DFT results

Formula & Space group & System & Method & Workfunction [eV] \\
\hline
calcium gallium silicide Ca₃Ga₃Si₂ & Cmcm, orthorhombic & (041) surface plane & r2SCAN & 2.83 \\
Ni2CuIn & I4/mmm & (112) surface, no spin & r2SCAN & 4.69 \\
PuPd8 & I4/mmm & (301) surface & r2SCAN & 4.56 \\
Nb2NiSi2 & C2/m & (112) surface, no spin & r2SCAN & 4.74 \\
L12 Sn₃Pr & - & (221) surface plane & LDA & 3.97 \\
barium chromium oxide Ba₅Cr₅O₁₄ & P3̄m1, trigonal & (101̄2) surface plane & r2SCAN & 3.13 \\
Zr3Se & P42/n & (231) surface & r2SCAN & 3.53 \\
GdB & R-3m & (0001) surface & r2SCAN+rVV10 & 3.70 \\
scandium molybdenum silicide ScMoSi & P6̄2m, hexagonal & (101̄2) surface plane & r2SCAN & 3.50 \\
Y₂AgHg intermetallic & Fm3̄m, cubic & (331) surface plane & r2SCAN & 3.28 \\
alpha-tantalum hemicarbide & P3̄m1, trigonal & (011̄1) surface plane & r2SCAN+rVV10 & 4.55 \\
VRh₄Pt₄ intermetallic & I4/mmm, tetragonal & (110) surface plane & r2SCAN & 5.14 \\
V4MoMn & P4/mmm & (203) surface & r2SCAN & 4.00 \\
NiAs-type platinum monobismuthide & - & (112̄0) surface plane & r2SCAN+rVV10 & 4.43 \\
calcium nickel boride CaNi₄B & P6/mmm, hexagonal & (112̄2) surface plane, NSP calculation & r2SCAN & 3.73 \\
titanium technetium silicide Ti₂TcSi₆ & C222, orthorhombic & (201) surface plane & r2SCAN & 4.27 \\